With DFT-r2SCAN, we obtain for Cl4Fr2Ge (space group I4/mmm, tetragonal) a cell volume per atom of 35 Å³ per atom.

With DFT-PBEsol, we obtain for Ge2La3SiZn3 (space group R32, rhombohedral) a polycrystalline P-wave velocity of 4.933 km s⁻¹, a speed of sound (shear waves, polycrystal) of 3.021 km s⁻¹ and a Debye characteristic temperature from elastic data of 353.4 K.

With PET-OMAD-S (machine-learned potential), we obtain for Mg2S4TeZn3 (space group R3m, rhombohedral) a frequency of the lowest Γ-point optical mode (negative values denote imaginary frequencies) of 29.50 cm^-1, a Tr(κ_L)/3 at 300 K of 5.308 W/m·K, a basal-plane (⊥ c) lattice thermal conductivity at T = 300 K of 6.807 W/m·K, a c-axis lattice thermal conductivity at 300 K of 2.312 W/m·K and a κ_l,avg (300 K, no isotope scattering) of 5.485 W/m·K.

Calculations on MgS5Sn4 (space group R-3m, rhombohedral) with DFT-r2SCAN yield a crystallographic density D_x of 4.702 g/cm³, an average distance from each atom to its closest neighbor of 2.831 Å, a lattice constant a of 4.021 Å, a length of lattice vector c of 49.89 Å and an avg. NN distance at the Sn site (6 neighbors) of 2.897 Å.